First-principles data

1. initially bare amorphous InGaZnO4, then modified (O replaced by 2 F: 7.7 per nm²), recoil ejection of InF from the surface, kick along the outward normal to the group InF as a whole with ligands that it shared with its neighbours, which has 2 In-O, 3 In-F and 1 F-Zn bonds to the surface and whose In lies 1.78 Å below the highest atom, 1.16 nm² cell at 0 K: DFT (r2SCAN) (remark: a learned potential made the glass) mean Bader charge on the bonded F neighbors before the kick -0.75 e, mean Bader charge on the bonded O neighbors before the kick -1.25 e, mean Bader charge on the bonded Zn neighbors before the kick 1.40 e